Calculated properties

Crystal; Space group; System; Method; Substitution energy [eV]
Rb2PdSe2; Immm; Ba atom occupying a Rb lattice site, 1/16 substitution; SevenNet-l3i5+D3(BJ) (machine-learned potential); -1.59